Simulation summary

According to PET-MAD-S 1.6 (machine-learned potential), ordered GaP0.2Sb0.8 [Imm2, #44] has a bulk modulus of 53 GPa.
At the DFT-r2SCAN level, InGaAl3P5 [Imm2, #44] shows a static dielectric constant of 10.5.
According to DFT (LDA), Ba2AuCu [P4/mmm, #123] has a volume of 28.3 Å³/atom.
At the MACE-MPA-0 (machine-learned potential) level, ZnTl2SnP4 [I-42m, #121] shows a lowest optical phonon at the zone centre (negative if imaginary) of 50.36 cm⁻¹.
According to r2SCAN+D3(BJ), 1T-TiTe2 (+1.5% [1-100]/[0001] shear strain) has a density of states within about 0.2 eV of the Fermi level of 0.427 states/eV per atom, a mean Fermi velocity of 4.000 10⁵ m/s, an energy relative to the unstrained cell of 0.301 meV/atom and a shear stress of 0.244 GPa.
At the DFT-HSE06 level, LuNi2B2C [I4/mmm, #139] (+1.5% [001] uniaxial strain, lateral dimensions fixed) shows a calculated band gap of 0.00 eV. Experimentally, unstrained LuNi2B2C (I4/mmm) has a band gap of 0 eV (a metal, no gap).
At the DFT-r2SCAN level, Ca4La4IrRu [I4/mmm] (-0.5% biaxial strain in the (001) plane) shows a volume of 36.4 Å³/atom.
According to DFT-HSE06, pyrochlore Lu2V2O7 [Fd-3m] (+1.2% uniaxial strain along [110]) (remark: doubtful) has a calculated band gap of 2.04 eV.